YbYS₃ (ytterbium yttrium sulfide) (Cmcm) by r2SCAN meta-GGA -> electron density-of-states effective mass 10 mₑ, effective density of states at the conduction band edge at 300 K 7.9e+20 cm^-3, separation between the lowest conduction band and the next one of the same spin 0.00 eV, valence-band hole effective mass 2.0 mₑ, hole DOS effective mass 3.4 mₑ, hole effective density of states (Nv) at 300 K 1.6e+20 cm^-3
BaSrLaBiO6 (P-1) by r2SCAN meta-GGA -> electron density-of-states effective mass 0.66 mₑ, effective density of states at the conduction band edge at 300 K 1.3e+19 cm^-3, spacing of the two lowest CBs 0.06 eV, valence-band hole effective mass 4.4 mₑ, hole DOS effective mass 6.2 mₑ, hole effective density of states (Nv) at 300 K 3.8e+20 cm^-3
FePd₃O₆ (iron palladium oxide) (Cmmm) by r2SCAN+U -> electron density-of-states effective mass 0.90 mₑ, effective density of states at the conduction band edge at 300 K 2.1e+19 cm^-3, separation between the lowest conduction band and the next one of the same spin 0.14 eV, valence-band hole effective mass 2.7 mₑ, hole DOS effective mass 4.3 mₑ, hole effective density of states (Nv) at 300 K 2.2e+20 cm^-3
NaVCl₂F₄ (C2/m) by r2SCAN meta-GGA -> electron density-of-states effective mass 14 mₑ, effective density of states at the conduction band edge at 300 K 1.3e+21 cm^-3, spacing of the two lowest CBs 0.00 eV, valence-band hole effective mass 5.5 mₑ, hole DOS effective mass 11 mₑ, hole effective density of states (Nv) at 300 K 9.2e+20 cm^-3